Calculated properties

H-terminated Si(100)-(2×1) (initially one H per dimer atom) with 0.8 H atoms per nm² replaced by I, recoil ejection of I from the surface, outermost I atom with 1 I-Si bond to the surface, 4.331 eV recoil along the outward surface normal, 1.18 nm² cell, 0 K, single trajectory; r²SCAN molecular dynamics; rise of the I (at 20.59 fs) 0.51 Å; rise of the I (at 42.59 fs) 1.00 Å; rise of the I (at 71.19 fs) 1.53 Å; rise of the I (at 104.19 fs) 2.01 Å; rise of the I (at 148.19 fs) 2.50 Å